Computed values

| crystal | space group | case | method | remark | result |
|---|---|---|---|---|---|
| AsIn3Sb2 | P3m1 | neutral missing Sb atom (v_Sb) (site 4 of 4), 36-atom cell, μ_i = μ_i(pure element) | PBEsol+D3 | doubtful: it includes the strain energy of another functional's geometry | defect formation energy 2.30 eV |
| AuAsTe | Pnma | (001) surface, 8.6 Å film | DFT (r2SCAN) | doubtful: it includes the strain energy of another functional's geometry | E_surf 0.64 J m-2 |
| BiInRh | F-43m | - | SG4 | - | D(E) averaged from about 0.2 eV below to about 0.2 eV above E_F 0.445 states/eV per atom; ⟨v_F⟩ 7.263 10⁵ m/s |
| Ti2MoAl | - | (110) film, about 14 Å thick, with Ta for the outermost Ti | LDA+SOC | - | work function Φ 5.10 eV |
| Cd5ZnS4Te2 | P3m1 | neutral Cd vacancy (site 4 of 5), 36-atom cell, from the pure elements | DFT (r2SCAN) | - | defect formation energy 1.66 eV |
| FeNb2O6 | C2/m | (001) surface plane, film 17.9 angstroms in thickness | r2SCAN+rVV10 | - | maximum local spin moment 3.454 Bohr magnetons |
| F6MgV | R-3 | S atom occupying a F lattice site (S_F), 1 out of 24 | DFT (r2SCAN) | - | a-axis length 5.165 Å; cell parameter along the c axis 13.45 Å; average nearest-neighbor distance at the 2-coordinate dopant site 2.285 Å; relative change in volume per atom 3.456 % |
| PPdSc | Pnma | (001) surface plane, film 11.2 angstroms in thickness | PET-MAD-S 1.6 (machine-learned potential) | - | E_surf 1.85 J m-2 |
| NiPt2Zn | I4/mmm | (100) surface plane, film 5.8 angstroms in thickness | DFT (PBEsol) | - | E_surf 2.12 J m-2 |
| CuMg4Ni | P4/mcc | (101) surface plane, film 6.0 angstroms in thickness | DFT (r2SCAN) | - | work function Φ 3.77 eV |
| Al2Co10Mo2NbTa | Imm2 | - | SevenNet-l3i5 (machine-learned potential) | - | heat of formation -0.22 eV/atom |
| Mg2HfO4 | Fd-3m | neutral Mg vacancy, 28-atom cell | DFT (PBEsol) | - | net magnetic moment of the simulation cell (spin only) 2 Bohr magnetons; maximum local spin moment 0.275 Bohr magnetons |
| LaNiCu2 | R3m | (11-20) surface, 6.2 Å film | hybrid DFT (HSE06) | doubtful: it includes the strain energy of another functional's geometry | E_surf 1.17 J m-2 |
| Ga2In6Se7Te | Cm | atomically thin sheet, 2 monolayers | r2SCAN+D3(BJ) | - | computed E_g 1.42 eV |
| TiZnZr4 | P4/mmm | - | DFT-LDA | - | computed E_g 0.00 eV |
| HfMoO9W | P4mm | - | HISS | - | total magnetic moment per atom 0.17 μB per atom |
| As2Sb2Te3 | Pm | - | MS0 | - | D(E) averaged from about 0.4 eV below to about 0.4 eV above E_F 0.181 states/eV per atom |
| F6FeLiRa | P312 | (11-20) surface plane, film 8.0 angstroms in thickness | HISS | - | computed E_g 5.93 eV |
| BeNaSb | P63/mmc | Si atom occupying a Sb lattice site (Si_Sb), 1 out of 8 | MACE-MPA-0 (machine-learned potential) | - | substitution energy 1.10 eV |
| CHf2In2Ti4 | I4/mmm | neutral Ti-on-Hf antisite defect (Ti_Hf), 36-atom supercell | DFT (r2SCAN) | - | maximum host-atom displacement 0.065 Å |
| Ta2Mo3CrC6 | P3m1 | neutral Ta vacancy (site 1 of 2), 48-atom cell, from the pure elements | hybrid DFT (HSE06) | doubtful: it includes the strain energy of another functional's geometry | defect formation energy 4.85 eV |
| Hf3In2PdPt2Zn | - | slab cut parallel to the (010) plane, approximately 13 Å in thickness, {10-10}-oriented in the parent hexagonal frame, cadmium in place of the outermost indium | DFT (r2SCAN) | - | D(E) averaged from about 0.2 eV below to about 0.2 eV above E_F 0.695 states/eV per atom |
| Sr8Pd5Au | I-4 | Ba substituting for Sr (next to 1 Au and 2 Pd), 1 in 16 | DFT (r2SCAN) | - | D(E) averaged from about 0.4 eV below to about 0.4 eV above E_F 0.467 states/eV per atom |
| Ag6Pd7 | R-3m | - | DFT (PBEsol) | - | average volume per atom 16.2 Å^3/atom |
| Au3Ga2Y | C2/m | (110) surface plane, film 8.5 angstroms in thickness | mBEEF | doubtful: it includes the strain energy of another functional's geometry | E_surf 1.04 J m-2 |
| BiLiSr | P4/nmm | - | PET-OMAD-S (machine-learned potential) | without LO-TO splitting | highest optical phonon frequency at Γ 341 1/cm |
| AgCl7Cs2 | I4/mmm | - | hybrid DFT (HSE06) | - | a-axis length 7.820 Å; cell parameter along the c axis 10.81 Å; density 3.124 g/cm3; average nearest-neighbor distance 2.610 Å; minimum atomic pair distance r_min 2.266 Å |
| GeI2La2 | R-3m | P atom occupying a Ge lattice site (P_Ge), 1 out of 7 | PET-OMat-S+D3(BJ) (machine-learned potential) | - | substitution energy -1.81 eV |
| Ba2AuO2I | R-3m | - | DFT (PBEsol) | without LO-TO splitting | highest optical phonon frequency at Γ 584 1/cm |
| Al2Mn2V3 | R-3m | neutral Mn-on-Al antisite defect (Mn_Al), 28-atom supercell | r2SCAN+rVV10 | doubtful | D(E) averaged from about 0.4 eV below to about 0.4 eV above E_F 0.623 states/eV per atom; maximum local spin moment 3.284 Bohr magnetons |
| Co4NbNi | F-43m | Hf atom occupying a Nb lattice site (Hf_Nb), 1 out of 4 | SevenNet-l3i5 (machine-learned potential) | - | substitution energy -0.64 eV |
| HLuTe | P-6m2 | (11-20) surface plane, film 9.6 angstroms in thickness | hybrid DFT (HSE06) | - | separation of the film's two opposite outermost atomic planes 8.521 Å; minimum atomic pair distance r_min 2.051 Å |